We ran G0W0+BSE on GeH3Cl in #36 (at 6 GPa) and found that its binding energy of the lowest direct exciton is 0.605 eV, its energy of the lowest bright exciton is 6.734 eV and its refractive index at 589 nm with excitons is 1.971.
We ran Stillinger-Weber (force field) on CdHgZn2Se4 in I-4 and found that its lowest optical phonon at the zone centre (negative if imaginary) is 87.21 cm⁻¹.
When Mg2GaSi in #5 is calculated with hybrid DFT (HSE06), the density of states within about 0.4 eV of the Fermi level is 0.168 states/eV per atom.
As measured, ZnS (P63mc) has a band gap of 3.91 eV (2H, 2 K, gap at Gamma). When wurtzite ZnS in P63mc is calculated with PBEsol+D3(BJ), the calculated band gap is 2.07 eV.
We ran hybrid DFT (HSE06) on BaH2CdO2Cl2 in P3m1 and found that its calculated smallest direct gap is 4.693 eV.
When Y2AuO2 in I4/mmm is calculated with DFT (PBEsol), the elastic constant C33 is 145.5 GPa, the elastic constant C44 is 17.27 GPa, the Poisson's ratio (Hill average) is 0.334, the longitudinal speed of sound in a polycrystal is 4.242 km/s, the transverse speed of sound in a polycrystal is 2.118 km/s and the elastic Debye temperature is 273.5 K.
When La3Au3SbAs2H3 in R3 is calculated with hybrid DFT (HSE06), the formation energy is -0.88 eV per atom.
We ran MACE-MPA-0 (machine-learned potential) on PtCu3 in #12 (same cell size and shape as PtAu3) and found that its lowest optical phonon at the zone centre (negative if imaginary) is 10.91 cm⁻¹.
Measurements on MnGa2O4 (spinel, Fd-3m) find an ordered moment of 3.6 μB (for Mn, Mn2+ on tetrahedral A sites, neutron diffraction). When MnGa2O4 in I-4 is calculated with DFT (r2SCAN) (remark: doubtful: two programs disagree under PBEsol), the largest spin moment on one atom is 4.244 μB.
We ran hybrid DFT (HSE06) on ordered MgInI0.5Br1.5Cl in #69 and found that its mean distance from I to its 2 nearest neighbours is 2.939 Å.
When AlPt2Si2 in #12 is calculated with DFT (PBEsol), the volume is 16.0 Å³ per atom.
When V6Sn2O in Fm-3m is calculated with DFT (PBEsol), the formation energy is -0.46 eV per atom.